DFT results

La5YSb6 (C2/m) | r2SCAN | cell volume per atom 34 A^3/atom
Mg9AgIn2 (P4/mmm), neutral Ag vacancy, 48-atom cell, from the pure elements | LDA (remark: doubtful: it includes the strain energy of another functional's geometry) | ΔE_f 1.2 eV
Se10 Sn2 Ta1 Ti2 (C2/m), 2D form, number of layers: 1 | HSE06+D3(BJ) | WF 5.4 eV
Rb2NaP (P63/mmc), (10-10) surface, 18.2 Å film | r2SCAN+SOC | WF 2.2 eV
BaAgF6 (C2/m), (010) surface, 7.7 Å film | PBEsol | density of states N(E) averaged over approximately E_F ± 0.2 eV 0.322 states/eV per atom
Cs4 S1 Te1 (R-3m) | PBEsol (remark: doubtful: it relaxed to a cell whose proportions differ from the given one's by over 8%) | calculated bandgap energy 1.8 eV
MgIn2Po4 (I-4), neutral In vacancy (site 2 of 2), 35-atom cell, from the pure elements | PET-MAD-S 1.6 (machine-learned potential) | ΔE_f 2.2 eV
N3 Y1 Zr2 (P-3m1) | PET-MAD-S 1.6 (machine-learned potential) (remark: without LO-TO splitting) | ω_max(Γ) 495 cm^-1
Ge3 Y1 (Cmcm), (110)-oriented surface, 7.8 Å slab | HSE06 | calculated bandgap energy 0.0 eV
Bi4 Sc5 Te1 (I4/m), (110)-oriented surface, 13.2 Å slab | HISS | density of states N(E) averaged over approximately E_F ± 0.2 eV 0.244 states/eV per atom
Cr1 Cs1 F6 Rb2 (Fm-3m) | HSE06 | density ρ 3.795 g/cc | average distance from each atom to its closest neighbor 2.283 angstrom | lattice parameter a 9.369 angstrom | average distance from Rb to its 6 nearest neighbors 3.340 angstrom | average distance from Cs to its 6 nearest neighbors 2.773 angstrom
orthorhombic InS, Pd_S, site fraction 1/16 | SCAN+rVV10 (remark: doubtful: it includes the strain energy of another functional's geometry) | substitution energy E_sub 1.9 eV
AgAsO3 (C2/m), (110) surface, 8.2 Å film | HSE06 | calculated bandgap energy 2.9 eV
Sc2AuAl3 (P63/mmc) | PBEsol | density of states N(E) averaged over approximately E_F ± 0.4 eV 0.773 states/eV per atom | shear modulus (VRH average) 69.86 GPa | modulus of elasticity (Hill average) 172.0 GPa | single-crystal elastic constant C11 198.0 GPa | single-crystal elastic constant C12 56.49 GPa | single-crystal elastic constant C13 59.64 GPa
MgZn2Te3 (C2221), (110) surface, 5.9 Å film | SevenNet-0 (machine-learned potential) | specific surface energy 0.3 J/m2
Ga3 Ge3 La2 Pt2 (C2) | LDA (remark: doubtful: it includes the strain energy of another functional's geometry) | energy of mixing ΔE_mix (reference states: LaPtGa3 and LaPtGe3, both in space group I4mm) -27.37 meV/atom